Calculated properties

r²SCAN run on Al2Li3Mo (P4/nmm, no. 129), treated as non-magnetic finished: volume = 17.7 Å³ per atom
HSE06 run on Cl2Cs2F4Pb (I4/mmm, no. 139) finished: calculated least direct gap = 3.92 eV